| compound | space group | case | functional | remark | result |
|---|---|---|---|---|---|
| ordered AlAs0.5Sb0.5 | Pmc21 | - | DFT (PBEsol) | - | direction-averaged hole mass m_h (harmonic mean) 0.242 m_0; polycrystalline shear modulus in the Voigt-Reuss-Hill approximation 32.16 GPa; Young's modulus (Voigt–Reuss–Hill average) 82.24 GPa; VRH Poisson's ratio 0.279; H_V (empirical estimate) 4.856 GPa |
| Mo2S2SeTe | Cm | - | r2SCAN+D3(BJ) | - | m_e* 0.62 m_0 |
| FrLuS2 | P63/mmc | - | HSE06 hybrid DFT | - | calculated E_gap 3.00 eV |
| AlO3Y | Pnma | Co at the Al position (Co(Al)), 1 in every 8 substituted | r2SCAN meta-GGA | doubtful: two programs disagree under PBEsol | net spin magnetization integrated over the cell 4 μ_B; largest atomic spin magnetic moment 3.040 μ_B |